Computed values

Calculations on the point defect Bi_{Ru} in LaRuSbO6 (P312) (1 of 6 replaced) with r²SCAN+rVV10 yield a computed gap between filled and empty levels of 0.000 eV.
With r²SCAN, we obtain for the point defect Ru_{Cu} in stannite-type Cu2HgSiTe4 (1 of 8 replaced) a computed gap between filled and empty levels of 0.000 eV.
Calculations on the neutral point defect V_{H} in CaZnPH (P6_3mc) (32-atom supercell) with r²SCANh yield a computed gap between filled and empty levels of 0.661 eV, a net spin moment of the cell of 1 μB and a largest spin moment on one atom of 0.105 μB.
With optPBE-vdW, we obtain for Ta2Nb2As5P3 (Cm) a computed gap between filled and empty levels of 0.000 eV.
Calculations on the point defect Pb_{Sn} in Cd2SnSiAs4 (I-4) (1 of 4 replaced) with GGA-PBEsol yield a computed gap between filled and empty levels of 0.000 eV.
Calculations on the point defect Ru_{Ga} in chalcopyrite CuGaSe2 (1 of 8 replaced) with r²SCANh yield a computed gap between filled and empty levels of 0.000 eV, a net spin moment of the cell of 1 μB and a largest spin moment on one atom of 0.913 μB.
Calculations on the point defect Pb_{In} (site 2 of 3) in In3Ga3B2As8 (Pm) (1 of 6 replaced) with mBEEF yield a computed gap between filled and empty levels of 0.000 eV.
Calculations on Sn3Ge8Si (Cm) with TM yield a computed gap between filled and empty levels of 0.000 eV.
Calculations on the point defect Sb_{S} (next to 2 Cr) in lanthanum chromium sulfide LaCrS3 (Pnma) (1 of 24 replaced) with GGA-PBEsol (remark: doubtful: the moment doesn't fit the electron count, so bands are partly filled on this k-mesh) yield a computed gap between filled and empty levels of 0.000 eV.
With HSE12s, we obtain for the point defect Cl_{S} (site 4 of 5) in W3MoS5Te3 (Pm) (1 of 10 replaced) a computed gap between filled and empty levels of 0.000 eV.
Calculations on a neutral S vacancy (site 2 of 6) in Pb5Sn3S8 (Pmm2) (32-atom cell) with GGA-PBEsol yield a computed gap between filled and empty levels of 0.000 eV.
With r²SCAN+D3(BJ), we obtain for a neutral Hg vacancy (site 2 of 2) in Hg3ZrSe2Cl6 (P21/c) (24-atom cell) a computed gap between filled and empty levels of 1.016 eV.
With HISS, we obtain for the neutral point defect V_{Cl} in Cs2RhF4Cl2 (I4/mmm) (36-atom supercell) a computed gap between filled and empty levels of 1.853 eV, a net spin moment of the cell of 3 μB and a largest spin moment on one atom of 0.751 μB.